[r2SCANh] SnGa8Cd7P8S8 (P1, #1): computed fundamental gap including spin–orbit effects = 1.47 eV, ρ_calc = 4.52 g/cm³, formation energy with respect to competing phases = 87 meV atom⁻¹